First-principles data

Within perturbation theory (r²SCAN), the mercury selenide HgSe2 (space group P3121) (temperature: 600, bands: hse06, carriers: electrons, doping: 19) is found to have an electronic dielectric constant supplied to AMSET of 11.2.
NaSb5Te8 (space group P2/m) (temperature: 600, bands: hse06, carriers: holes, doping: 19) was studied in perturbation theory (r²SCAN), where its electronic dielectric constant supplied to AMSET equals 30.6.
Tl2InAlTe4 (space group P4/nbm) (temperature: 600, bands: hse06, carriers: electrons, doping: 19) was studied in perturbation theory (r²SCAN), where its electronic dielectric constant supplied to AMSET equals 10.6.
the indium sulfide In4S3 (space group Pnnm) (temperature: 600, bands: hse06, carriers: holes, doping: 19) was studied in perturbation theory (r²SCAN), where its electronic dielectric constant supplied to AMSET equals 9.9.
Within perturbation theory (r²SCAN), the zinc antimonide ZnSb2 (space group P41212) (temperature: 600, bands: hse06, carriers: electrons, doping: 19) is found to have an electronic dielectric constant supplied to AMSET of 12.9.
Within perturbation theory (r²SCAN), ZnGaSbTe (space group Pmc21) (temperature: 600, bands: hse06, carriers: electrons, doping: 19) is found to have an electronic dielectric constant supplied to AMSET of 11.2.
the Li-Lu-Sn compound LiLuSn (space group F-43m) (temperature: 300, bands: hse06, carriers: holes, doping: 19) was studied in perturbation theory (r²SCAN), where its electronic dielectric constant supplied to AMSET equals 11.9.
Within perturbation theory (r²SCAN), RaPo (space group Fm-3m) (temperature: 600, bands: hse06, carriers: electrons, doping: 19) is found to have an electronic dielectric constant supplied to AMSET of 5.9.